Computed values

[r2SCAN+D4] sillenite Bi12SiO20: a = 10.095 angstrom; vs measured: a = 10.103 Å (single crystal)
[RPBE] trigonal In3Pd2 in P-3m1, #164: a = 4.675 angstrom, c = 5.645 angstrom; vs measured: a = 4.53, c = 5.5 Å (D5_13 type)
[DFT (LDA)] monoclinic Mg7Si4O16H2 in C2, #5: aggregate shear modulus = 96.8 GPa, isotropic modulus of elasticity E = 240 GPa, ν (polycrystalline) = 0.240
[rVV10] CsCl-type RuZr: formation enthalpy = -0.66 eV per atom; vs measured: formation enthalpy = -150 kJ/mol (calorimetry)